Calculated properties

| Formula | Space group | System | measured | Theory | Remark | Result |
|---|---|---|---|---|---|---|
| B2 ErZn | Pm-3m | - | - | DFT (PBEsol) | not the ground state | N(E) within ~0.2 eV of EF 2.349 states/eV per atom; ⟨vF⟩ 1.238 10⁵ m/s; spin polarization P close to the Fermi level -74.92 %; Hill shear modulus 34.31 GPa; aggregate Young's modulus Y (VRH) 85.26 GPa; C11 81.18 GPa |
| Ge2Al2Te5 | P-3m1 | at a pressure of 4 GPa | - | DFT-LDA | doubtful | N(E) within ~0.2 eV of EF 0.169 states/eV per atom |
| Hg2O | Pn-3m | - | - | rSCAN | doubtful | N(E) within ~0.2 eV of EF 0.227 states/eV per atom |
| hexagonal close-packed Ru | - | at a pressure of 4 GPa | Ru (P63/mmc) at ambient pressure: shear modulus = 172 GPa, Young's modulus = 430 GPa; Ru (hcp, P63/mmc) at ambient pressure: C11 = 562.6 GPa, C12 = 188 GPa (300 K), C13 = 168 GPa (300 K) | DFT (PBEsol) | - | N(E) within ~0.2 eV of EF 0.778 states/eV per atom; Hill shear modulus 229.0 GPa; aggregate Young's modulus Y (VRH) 569.5 GPa; C11 666.1 GPa; C12 214.6 GPa; C13 204.4 GPa |
| MnCo7 | P4/mmm | +2.4% biaxial strain in the (001) plane | - | DFT (PBEsol) | - | N(E) within ~0.2 eV of EF 1.500 states/eV per atom; spin polarization P close to the Fermi level -23.38 %; highest spin moment of any atom 1.726 Bohr magnetons; avg. in-plane stress (+ = tension) 6.154 GPa |
| NbMoN2 | P-3m1 | +1% uniaxial strain parallel to [0001] | - | DFT (r2SCAN) | - | N(E) within ~0.2 eV of EF 0.394 states/eV per atom |
| PtCuAl | F-43m | - | - | DFT-LDA | - | N(E) within ~0.2 eV of EF 0.355 states/eV per atom; ⟨vF⟩ 8.689 10⁵ m/s |
| Pd4SiGe3 | I4mm | -1.6% uniaxial strain parallel to [100] | - | PBE+rVV10L | - | N(E) within ~0.2 eV of EF 0.266 states/eV per atom; energy difference ΔE with respect to the unstrained lattice 2.475 meV/atom; axial stress under uniaxial loading (tensile positive) -3.243 GPa |